NiGeSb(101̄) slab (space group P2₁/c), NSP calculation
functional: RPBE
work function: 4.37 eV

Hf₄UC₅(101̄7) slab (space group R3̄m)
functional: r2SCAN+rVV10
work function: 3.54 eV

NiScB₂(001) slab (space group Pnma), NSP calculation
functional: DFT (r2SCAN)
work function: 3.98 eV

Mn6Fe7 (space group P-1), (110) surface
functional: DFT (r2SCAN)
work function: 3.82 eV

Ti2IrB2 (space group Pnnm), (201) surface
functional: DFT (r2SCAN)
work function: 3.97 eV

Tl₃Dy(111) slab (space group Pm3̄m)
functional: DFT (r2SCAN)
work function: 3.80 eV

La₅N₄F(011) slab (space group Immm)
functional: DFT (r2SCAN)
work function: 1.99 eV

AuY₂Ge(110) slab (space group Amm2)
functional: DFT (r2SCAN)
work function: 3.48 eV

C11b PdZr₂(103) slab
functional: DFT (r2SCAN)
work function: 3.85 eV

PtScSi₂(011) slab (space group Pnma)
functional: DFT (r2SCAN)
work function: 3.24 eV

Nd₃B₂N₄(100) slab (space group Immm)
functional: DFT (r2SCAN)
work function: 3.36 eV

LaIr2Si2 (space group I4/mmm), (105) surface
functional: DFT (r2SCAN)
work function: 3.49 eV

ThSmN₂(101̄4) slab (space group R3̄m)
functional: DFT (r2SCAN)
work function: 1.82 eV

NiAs-type SnCu(213̄0) slab (space group P6₃/mmc)
functional: DFT (r2SCAN)
work function: 4.38 eV

AlZr₅Sb₃(112̄0) slab (space group P6₃/mcm)
functional: DFT (r2SCAN)
work function: 3.74 eV

AlB2-type NbB₂(112̄2) slab (space group P6/mmm)
functional: DFT (r2SCAN)
work function: 4.33 eV
expt.: NbB2 (P6/mmm): work function = 3.65 eV (probably effective work function, thermionic emission)